First-principles data

RPBE run on LuIn2GaO6 (R3), neutral Ga vacancy, 40-atom cell finished: total magnetic moment per cell = 3 Bohr magnetons, largest local spin magnetic moment μ_spin = 0.377 Bohr magnetons
hybrid DFT (HSE06) run on trigonal HfSSe (P3m1, No. 156), free-standing 2D crystal, 2 layers (remark: doubtful) finished: CBM depth below vacuum = 4.88 eV